First-principles data

## RuRb4O4 (space group I4/m, #87)
r2SCAN meta-GGA results
formation energy from the elements: -1.36 eV per atom

## V2Y2O7 (space group P-1, #2)
r2SCAN+U results
formation energy from the elements: -3.17 eV per atom

## alpha-BiSeO3Cl
r2SCAN meta-GGA results
formation energy from the elements: -1.10 eV per atom

## PdNiY6 (space group Pmc2_1, #26)
r2SCAN meta-GGA results
formation energy from the elements: -0.34 eV per atom

## Pd7YSi2 (space group I4/mmm, #139)
r2SCAN meta-GGA results
formation energy from the elements: -0.77 eV per atom

## GaLa2 (space group Pnma, #62)
r2SCAN meta-GGA results
formation energy from the elements: -0.49 eV per atom

## ZnPd3Ca4 (space group Pmm2, #25)
r2SCAN meta-GGA results
formation energy from the elements: -0.60 eV per atom

## CoAl2Br8 (space group C2/m)
r2SCAN+U+rVV10 results
formation energy from the elements: -1.08 eV per atom

## Sc2Pt3Al5 (space group Cmc21)
r2SCAN meta-GGA results
formation energy from the elements: -1.06 eV per atom

## Ir3La4Ge (space group Pmm2, #25)
r2SCAN meta-GGA results
formation energy from the elements: -0.80 eV per atom

## RhPoCl (space group C2/m, #12)
r2SCAN+rVV10 results
formation energy from the elements: -0.59 eV per atom

## Ni20Zr3B6 (space group Fm-3m, #225)
r2SCAN meta-GGA results
formation energy from the elements: -0.43 eV per atom

## U4Ra3O12 (space group C2/m, #12)
r2SCAN+U results
formation energy from the elements: -3.44 eV per atom

## Ga2Co15Pr2 (space group R-3m, #166)
r2SCAN meta-GGA results
formation energy from the elements: -0.03 eV per atom

## GdYI6 (space group C2)
r2SCAN+rVV10 results
formation energy from the elements: -1.61 eV per atom

## K5AuSb2 (space group R-3m)
r2SCAN+rVV10 results
formation energy from the elements: -0.58 eV per atom

## C3H8INO2 (space group P21/c)
r2SCAN+rVV10 results
formation energy from the elements: -0.51 eV per atom

## NaBS4O14 (space group P2_1/c, #14)
r2SCAN meta-GGA results
formation energy from the elements: -1.52 eV per atom

## LiLuCl4 (space group P2/c)
r2SCAN+rVV10 results
formation energy from the elements: -2.45 eV per atom

## Al6Cu6Ti (space group Immm, #71)
r2SCAN meta-GGA results
formation energy from the elements: -0.31 eV per atom

## TaCrPb2O6 (space group Fm-3m, #225)
r2SCAN+U results
formation energy from the elements: -2.28 eV per atom

## SnRhMnO6 (space group P4_2nm, #102)
r2SCAN+U results
formation energy from the elements: -1.54 eV per atom

## Sn7Ba2 (space group R-3m, #166)
r2SCAN meta-GGA results
formation energy from the elements: -0.29 eV per atom

## Rb2TlF3 (space group C2/m)
r2SCAN meta-GGA results
formation energy from the elements: -2.52 eV per atom